| compound | system | method | remark | result |
|---|---|---|---|---|
| α-cristobalite SiO2(101) with 4.9 single silanols per nm² | Cl atom (in ClH2NOV; bonded to V) of the adsorbed product of the step O-VOCl2* + NH3 → O-VOCl(NH2)* + HCl (earlier: VOCl3 binds at O-H and loses Cl as HCl), coverage 0.61 per nm² | HSE06 ΔSCF on r2SCAN+rVV10 geometries | not checked against measurements; the product may have lower forms | Cl 2p3/2 binding energy minus that of Cl bonded to V in gaseous VOCl$_3$ -1.26 eV |
| clean hexagonal La$_2$O$_3$(0001) | Cl atom (bonded to Hf) of intact adsorbed HfCl4, adsorption density 0.83 nm⁻² | PBEsol ΔSCF on r2SCAN+rVV10 geometries | not checked against measurements; a little less sure, as it converged slowly | Cl 2p3/2 binding energy minus that of Cl bonded to Hf in gaseous HfCl$_4$ -2.86 eV |
| bare NiAl (110) substrate | Cl atom (bonded to W) of intact adsorbed WOCl4, adsorption density 1.08 nm⁻² | PBEsol ΔSCF on r2SCAN+rVV10 geometries | not checked against measurements; partly dissociated, with a bond stretched by over 18%; a charge-transfer final state, so the main line may lie higher | BE(Cl 2p3/2) + Φ(adsorbate-free surface) − BE(Cl 2p3/2, Cl bonded to W in WOCl$_4$ gas) -3.26 eV |
| clean (010) surface of β-Ga$_2$O$_3$ | Cl atom (in AlCl2; bonded to Al, and to Ga of the surface) of reacted AlCl3 (split into AlCl2 (on Ga and O) and Cl (on Ga)), adsorption density 0.73 nm⁻² | HSE06 ΔSCF on r2SCAN+rVV10 geometries | not checked against measurements; the surface is metastable, as it has a lower form; other products may be lower | Cl 2p3/2 binding energy minus that of Cl bonded to Al in gaseous AlCl$_3$ -0.44 eV |
| bare ($\bar{1}$11) surface of monoclinic ZrO$_2$ | Cl atom (in Cl3Ge; bonded to Ge) of reacted GeCl4 (split into Cl3Ge (on O and Zr) and Cl (on Zr)), adsorption density 0.75 nm⁻² | r2SCAN ΔSCF on r2SCAN+rVV10 geometries | not checked against measurements; other products may be lower | Cl 2p3/2 binding energy minus that of Cl bonded to Ge in gaseous GeCl$_4$ -1.04 eV; Cl 2p3/2 BE shift, initial-state part (reference: Cl bonded to Ge in gas-phase GeCl$_4$) 0.06 eV; core-hole screening part of the Cl 2p3/2 CLS relative to Cl bonded to Ge in an isolated GeCl$_4$ molecule -1.10 eV |
| bare bixbyite In2O3(111) | Cl atom (in ClH2Si; bonded to Si) of reacted SiH2Cl2 (split into ClH2Si (on O) and Cl (on In)), coverage 0.56 per nm² | r2SCAN ΔSCF on r2SCAN+rVV10 geometries | not checked against measurements; other products may be lower | Cl 2p3/2 binding energy minus that of Cl bonded to Si in gaseous SiH$_2$Cl$_2$ -0.71 eV; Cl 2p3/2 BE shift, initial-state part (reference: Cl bonded to Si in gas-phase SiH$_2$Cl$_2$) 0.77 eV; core-hole screening part of the Cl 2p3/2 CLS relative to Cl bonded to Si in an isolated SiH$_2$Cl$_2$ molecule -1.48 eV |
| Si0.5Ge0.5(100)-(2×1), with one H on each dimer atom | Cl atom (in AlCl2; bonded to Al; one of 2 alike) of the adsorbed product of the step Si-H* + AlCl3 → Si-AlCl2* + HCl, coverage 0.82 per nm² | HSE06 ΔSCF on r2SCAN+rVV10 geometries | not checked against measurements; one random arrangement of the alloy; the product may have lower forms | Cl 2p3/2 binding energy minus that of Cl bonded to Al in gaseous AlCl$_3$ -2.26 eV |